Calculated properties

Q: What does harmonic transition-state theory on rev-vdW-DF2 give for the reaction Ni(iPr-dad)* → Ni* + iPr-dad* on Al-terminated Ni2Al3(10-11) (iPr-dad: 1,4-diisopropyl-1,4-diazabutadiene) (remark: this method missed its lab check on barriers; the surface itself rearranges; the barrier may be far too high, as the top wasn't joined to the reactant; no saddle, as the path falls straight to the products)?
A: The lg(k_rev/s⁻¹) at 300 °C, site-normalised, unit coverages is 7.4.

Q: What does DD-PBE0 on HSE06 geometries give for an O–Ga defect pair (O(As)–Ga(As)) in zinc-blende gallium(III) arsenide (charge 0, spin 1/2, about C1 symmetry, nucleus: Ga with 3 As at 2.46 to 2.50 Å and 1 Ga at 2.49 Å, 2.49 Å from the atom with the most spin)?
A: The Voronoi spin population of the atom is 0.081 electrons.

Task: estimate the DFT (r2SCAN) result for an H atom (neighbours Ga at 1.54 Å (which has 3 O); nearest O at 2.87 and 2.88 Å) at an O vacancy holding two H (charge 0; as two H on metals; the missing O was bonded to 2 Ga and 1 Zn; nearest metals Ga at 1.7 Å, Ga at 2.9 Å, Ga at 3.1 Å, Zn at 3.6 Å and Ga at 3.7 Å) in gallium zinc oxide (amorphous, 1 Ga per 1 Zn) (remark: such values missed their lab check, which had only other elements; a learned potential made the glass; includes a lasting rearrangement of the glass).
Answer: C_Q (e²qQ/h) of ²H 0.080 MHz and quadrupole asymmetry parameter η 0.04

Task: estimate the r2SCAN-D4//ωB97X-D3(BJ) result for the gas-phase ligand exchange AlH(CH3)2 + SiCl(CH3)3 → AlH(CH3)Cl + Si(CH3)4 (remark: not checked against measurements).
Answer: enthalpy of activation at 298 K (singlet pathway, from separated reactants) 77.1 kJ/mol